At the DFT-r2SCAN level, a freestanding [10-10]-oriented nanowire, 0.48 nm in diameter, of Os in No. 194 (6 atoms/cell) (remark: magnetic here, unlike the bulk, perhaps spuriously) shows a density of states at the Fermi level of 0.783 states/(eV atom).
According to DFT-r2SCAN, an H atom (neighbours In at 1.84 Å (which has 4 O), In at 1.90 Å (5 O); nearest O at 2.52 and 2.56 Å) at interstitial H (charge -1; as H on metal; nearest metals In at 1.8 Å, In at 1.9 Å, Ga at 3.1 Å, Ga at 3.3 Å and In at 3.3 Å) in amorphous InGaZnO_x (In/Ga/Zn molar ratio 10/1/1) (remark: such values missed their lab check, which had only other elements; a learned potential made the glass; usually not the lowest form at this charge; includes a lasting rearrangement of the glass) has a NQCC C_Q for ²H of 0.075 MHz and an EFG tensor asymmetry of 0.09.
According to r²SCAN ΔSCF on r²SCAN+rVV10 geometries, a C atom (bonded to 3 H and N; one of 8 alike) of intact adsorbed Zr(NMe2)4 on amorphous InGaZnO4 with 6.9 OH groups/nm² (adsorbed at a surface density of 0.86 × 10¹⁴ per cm²) (remark: not checked against measurements; one small patch, and a learned potential made the glass; the surface is metastable, as it has a lower form; at best metastable, as a reacted form is lower) has a C 1s XPS chemical shift referenced to carbon bonded to 3 H and N in gaseous tetrakis(dimethylamido)zirconium(IV) of -0.43 eV, a carbon 1s binding-energy shift due to initial-state effects, relative to C bonded to 3 H and N in an isolated TDMAZr molecule of 0.39 eV and a final-state (screening) part of the C 1s shift (relative to C bonded to 3 H and N in gaseous Zr(NMe2)4) of -0.82 eV.
According to PBEsol on HSE06 geometries, the Mg_Si–P_Si center in α-quartz SiO2 (charge 0, spin 1/2, about C1 symmetry, nucleus: Mg with 4 O at 1.83 to 1.99 Å, part of the defect, 1.99 Å from the atom with the most spin) (remark: HSE06, which gave the structure, may spread the hole too far) has a ²⁵Mg quadrupolar coupling constant C_Q of -13.5 MHz and a Voronoi spin population of the atom of -0.006 electrons.
At the HSE06 on r²SCAN geometries level, an H atom (neighbours Zn at 1.82 Å (which has 4 O), In at 1.90 Å (5 O); nearest O at 2.48 and 2.49 Å) at interstitial H (charge -1; as H on metal; nearest metals Zn at 1.8 Å, In at 1.9 Å, Zn at 2.8 Å, Ga at 3.0 Å and Zn at 3.2 Å) in amorphous InGaZnO_x (In/Ga/Zn molar ratio 1/2/1) (remark: such values missed their lab check, which had only other elements; a learned potential made the glass; usually not the lowest form at this charge; includes a lasting rearrangement of the glass) shows a NQCC C_Q for ²H of 0.032 MHz and an EFG tensor asymmetry of 0.84.
At the scalar-relativistic r²SCAN level, the F + Ir system (two neutral atoms in free space) (lowest-energy state found, zero impact parameter, as a function of c.m. collision energy) (remark: not checked against measurements; lacks spin-orbit coupling, which matters here) shows an internuclear separation at closest approach for E = 1 eV of 1.421 Å, an internuclear separation at closest approach for E = 3 eV of 1.375 Å, an internuclear separation at closest approach for E = 10 eV of 1.272 Å, an internuclear separation at closest approach for E = 30 eV of 1.121 Å, an internuclear separation at closest approach for E = 100 eV of 0.907 Å and an internuclear separation at closest approach for E = 300 eV of 0.703 Å.
At the r²SCAN+rVV10 level, single Pb atom on freestanding pristine monolayer SnS2 in the 1T phase (remark: this method missed its lab check; may not be converged) shows an E_ads at the most favorable site, referenced to the isolated atom, positive for binding of 2.23 eV and an energy at the most stable site relative to bulk Pb of 0.87 eV.
According to r²SCAN+rVV10, the reaction N-H* + Hf(NEtMe)4 → N-Hf(NEtMe)3* + HNEtMe (first ligand exchange) on β-Si3N4(0001) surface with 6.0 NH2/nm² and 6.0 NH/nm² (1.50 nm² slab cell) (remark: not checked against measurements; includes a rearrangement after desorption) has a desorption energy E_des (gaseous product) of -0.09 eV.
According to transition-state theory on r²SCAN+rVV10 with PBEsol's prefactor, a single Mo adatom on Ru(0001) with 0.25 ML Cr substituted into the top layer (remark: not checked against measurements; the added element's arrangement is assumed) has a single-path hopping rate in the most favorable direction at 25 °C of 3.1e-06 s⁻¹, a single-path hopping rate in the most favorable direction at 100 °C of 0.013 s⁻¹, a single-path hopping rate in the most favorable direction at 250 °C of 170 s⁻¹ and a single-path hopping rate in the most favorable direction at 400 °C of 34000 s⁻¹.
According to rev-vdW-DF2, CH3Cl(ads) → CH3(ads) + Cl(ads) on the Mo(111) surface (remark: this method missed its lab check) has an activation barrier relative to the adsorbed reactant of 0.27 eV and an apparent activation barrier, referenced to the gas-phase reactant of -0.32 eV.
At the CCSD(T)//PBE0-D3(BJ) level, the gas-phase reaction MoOBr4 + NH3 → MoOBr3(NH2) + HBr (remark: not checked against measurements) shows a ΔH(298 K) of reaction of 14.0 kJ mol⁻¹.
According to r²SCAN+rVV10//rev-vdW-DF2, cyclo[CH(SiI2)CHCHCHCH] bound to the Si termination of MnP-type RhSi(011) (indexed with b < a < c) (remark: the same calculation in rev-vdW-DF2 missed its lab check) has a formation energy with HI(g), SiH4(g), CH4(g) and H2(g) as reference species of 1.60 eV.
At the PBE0-D3(BJ)//ωB97X-D3(BJ) level, the gas-phase dissociative ionization e⁻ + TeH(NHMe) → TeH⁺ + NHMe + 2 e⁻ (remark: not checked against measurements) shows a thermodynamic threshold (T = 0 K) of 10.88 eV.
At the r²SCAN+rVV10 level, one CO molecule in amorphous phase of Si4O5N2 (site of lowest insertion energy in one supercell, nearest atom of the unperturbed glass 2.68 Å from its center, tightest contact C–O 2.64 Å) (remark: not checked against measurements; a learned potential made the glass; for the intact gas, which may also react with the glass) shows an incorporation energy E_inc (free-gas reference, negative means bound) of -0.19 eV and a zero-point correction to the dissolution energy of 0.05 eV.
At the RPBE-D3//r²SCAN+rVV10 level, FeCp2 adsorbed on hydroxylated α-Al2O3(0001), with 15.3 bridging OH per nm² (adsorbed without dissociation, 0.73/nm²) (remark: not checked against measurements) shows an adsorption energy E_ads (negative = exothermic) of -0.77 eV.
At the DFT-r2SCAN level, an unsupported (0001) film with a thickness of 2.16 nm, made of TaN in No. 187 (15 atomic planes, both outermost planes Ta, [11-20] transport at 300 K, from projections onto atom-centered spheres) (remark: magnetic here, unlike the bulk, perhaps spuriously; functionals differ widely on its moments; another spin state competes) shows a relative contribution of atomic layer 1 from the top (tantalum) to the ballistic conductance of 40.0 %, a relative contribution of atomic layer 2 from the top (nitrogen) to the ballistic conductance of 1.3 %, a relative contribution of atomic layer 3 from the top (tantalum) to the ballistic conductance of 4.0 %, a relative contribution of atomic layer 4 from the top (nitrogen) to the ballistic conductance of 0.2 %, a relative contribution of atomic layer 5 from the top (tantalum) to the ballistic conductance of 2.3 % and a relative contribution of atomic layer 6 from the top (nitrogen) to the ballistic conductance of 0.3 %.